Calculated properties

Crystal & Case & Method & Remark & Relative contribution of O orbitals to the VB edge & Proportion of the conduction band edge derived from oxygen states & Proportion of the conduction band edge derived from barium states & Proportion of the conduction band edge derived from zirconium states & Proportion of the conduction band edge derived from magnesium states \\
\hline
perovskite BaZrO3 supercell of 8 formula units with 1 Zr replaced by Mg and 1 O removed & lowest-energy config. found, stress = 0, SG P4mm & r2SCAN+rVV10 & not checked against measurements; its symmetry isn't settled & 0.98 & 0.42 & 0.27 & 0.26 & 0.05 \\